compound; space group; method; result
LiHgInF6; P4_2nm, no. 102; r2SCAN shifted to the HSE06 gap; "refractive index at 589 nm (across c) 1.55; refractive index at 589 nm (along c) 1.58"
CsEr2Cu3S5; Cmcm, no. 63; r2SCAN shifted to the HSE06 gap; "refractive index at 589 nm (along a) 2.74; refractive index at 589 nm (along b) 2.75; refractive index at 589 nm (along c) 2.85"
Bi2SnS4; Pnma, no. 62; r2SCAN shifted to the HSE06 gap+SOC; "refractive index at 589 nm (along a) 4.23; refractive index at 589 nm (along b) 4.72; refractive index at 589 nm (along c) 4.67"
Sr2LaTaO6; P21/c; r2SCAN shifted to the HSE06 gap; "refractive index at 589 nm (nearly perpendicular to the ab plane) 2.00; refractive index at 589 nm (at 3° from a) 2.01; refractive index at 589 nm (along b) 2.01"